Simulation summary

- hexagonal boron nitride, Ru substitutional on B: r2SCAN+rVV10 (remark: the spin is unsure) number of unpaired electrons (q = +2) 1, number of unpaired electrons (q = +1) 0.0, number of unpaired electrons (q = 0) 1, number of unpaired electrons (q = -1) 0.0, number of unpaired electrons (q = -2) 1, μ_Ru in the PAW sphere at defect charge state q = +2 0.52 μB
- amorphous InGaZnO_x (In/Ga/Zn molar ratio 2/1/1), O atom (bonded to 2 In and 1 Zn; 3.31 Å from the defect) at interstitial H (charge +1; as a hydroxyl; nearest metals In at 2.6 Å, In at 2.7 Å, In at 2.7 Å, Zn at 2.8 Å and Ga at 3.2 Å): DFT-r2SCAN (remark: such values missed their lab check; a learned potential made the glass) NQCC C_Q for ¹⁷O 4.33 MHz, electric-field-gradient (EFG) asymmetry η 0.21